Σ5 (310)[001] symmetric tilt grain boundary in fcc Ir, tensile test perpendicular to the GB plane at 0 K with fixed in-plane lattice parameters, 44-site bicrystal 3.9 Å wide at its narrowest, GBs 14 Å apart, E_cut = 450 eV by r2SCAN => average of the two in-plane normal stresses at the normal-stress maximum, tension positive 17.4 GPa, shear stress on the boundary plane at the highest normal stress 0.0 GPa